Calculated properties

r2SCAN run on lanthanum lutetium oxide (LaLuO₃) (P3m1, #156) finished: conduction-band effective mass = 1.15 m₀